2H-AlN, carbon–hafnium defect pair (C_N–Hf_Al), charge +1, spin 1/2, about C3v symmetry, nucleus: Al with 4 N at 1.89 Å, 4.26 Å from the atom with the most spin, mean of 6 alike
functional: HSE06 hybrid DFT
remark: the isotropic part lacks core polarization
principal ²⁷Al hyperfine value (smallest in size): -0.47 MHz
principal ²⁷Al hyperfine value (middle in size): -0.76 MHz
principal ²⁷Al hyperfine value (largest in size): 1.06 MHz